| compound | space group | case | functional | D(E) averaged from about 0.4 eV below to about 0.4 eV above EF [states/eV per atom] |
|---|---|---|---|---|
| tetragonal Ca₂Pd₄SnGeSi₂ | P4mm | 2 + 2 superlattice | HSE06 hybrid DFT | 0.393 |
| AuB2 | P6/mmm | - | r2SCAN meta-GGA | 0.303 |